Calculated properties

ZrNi4Au [F-43m] by PET-OMat-S (machine-learned potential) -> longitudinal sound velocity v_l (polycrystalline) 5.239 km s⁻¹, polycrystalline transverse sound velocity 2.834 km s⁻¹, Debye temperature from elastic wave velocities 397.9 K
AuPbBi [No. 216] by MACE-MPA-0 (machine-learned potential) -> longitudinal sound velocity v_l (polycrystalline) 2.364 km s⁻¹, polycrystalline transverse sound velocity 0.914 km s⁻¹, Debye temperature from elastic wave velocities 99.77 K
Bi5SbWO12 [No. 1] by DFT-PBEsol -> longitudinal sound velocity v_l (polycrystalline) 3.620 km s⁻¹, polycrystalline transverse sound velocity 1.797 km s⁻¹, Debye temperature from elastic wave velocities 243.3 K
Sc6Ga2N [Fm-3m] by PET-OMAD-S (machine-learned potential) -> longitudinal sound velocity v_l (polycrystalline) 5.942 km s⁻¹, polycrystalline transverse sound velocity 3.523 km s⁻¹, Debye temperature from elastic wave velocities 440.9 K